amorphous In-Ga-O with In:Ga = 1:2, O atom (neighbours Ga at 1.86 Å (which has 3 O), Ga at 1.87 Å (4 O), Ga at 2.33 Å (5 O); 3.0 Å from the defect) at an O vacancy with one H 3.7 Å away (charge 0; as H on metal; the missing O was bonded to 3 Ga; the metals nearest to the vacant site are Ga at 1.7 Å, In at 2.2 Å, In at 2.3 Å, In at 3.0 Å and Ga at 3.4 Å) by r2SCAN meta-GGA (remark: not checked against measurements; a learned potential made the glass; this form is never the stable one in HSE06) -> isotropic component of the ¹⁷O hyperfine tensor -19.8 MHz, principal value of A(¹⁷O) with the smallest magnitude -12.2 MHz, intermediate-magnitude principal value of the ¹⁷O hyperfine tensor -12.5 MHz, ¹⁷O hyperfine coupling A_zz (largest-magnitude principal value) -34.8 MHz
amorphous InGaZnO4 (cooled at 270 K/ps), O atom (neighbours Ga at 1.86 Å (which has 4 O), In at 2.11 Å (3 O), In at 2.22 Å (5 O); 4.03 Å from the defect) at an O vacancy holding one H (charge 0; as H on metal; the missing O was bonded to 2 In and 1 Ga; nearest metals In at 2.0 Å, In at 2.1 Å, Ga at 2.2 Å, Ga at 3.4 Å and In at 3.5 Å) by LAK on r2SCAN geometries (remark: not checked against measurements; a learned potential made the glass; the structure isn't a minimum in HSE06; this form is never the stable one in HSE06) -> isotropic component of the ¹⁷O hyperfine tensor -34.3 MHz, principal value of A(¹⁷O) with the smallest magnitude -25.3 MHz, intermediate-magnitude principal value of the ¹⁷O hyperfine tensor -25.6 MHz, ¹⁷O hyperfine coupling A_zz (largest-magnitude principal value) -52.1 MHz